Computed values

gaseous CoF2(OH), name: difluoro(hydroxo)cobalt by ωB97M-V//ωB97X-D3(BJ) -> weight of Co-centered 3d orbitals in the relaxed anion's excess-electron orbital 90 %, weight of F-centered 2p orbitals in the relaxed anion's excess-electron orbital 9 %, RMS radius of the excess-electron orbital in the relaxed anion 0.9 Å
gaseous CoOI, name: iodooxocobalt by ωB97M-V//ωB97X-D3(BJ) -> weight of Co-centered 3d orbitals in the relaxed anion's excess-electron orbital 58 %, weight of Co-centered 4s orbitals in the relaxed anion's excess-electron orbital 29 %, weight of O-centered 2p orbitals in the relaxed anion's excess-electron orbital 11 %, RMS radius of the excess-electron orbital in the relaxed anion 1.3 Å
gaseous CoCp(CO), name: carbonyl(cyclopentadienyl)cobalt by ωB97M-V//ωB97X-D3(BJ) (remark: spin-contaminated) -> weight of Co-centered 3d orbitals in the relaxed anion's excess-electron orbital 68 %, weight of Co-centered 4s orbitals in the relaxed anion's excess-electron orbital 22 %, weight of C-centered 2p orbitals in the relaxed anion's excess-electron orbital 4 %, RMS radius of the excess-electron orbital in the relaxed anion 1.3 Å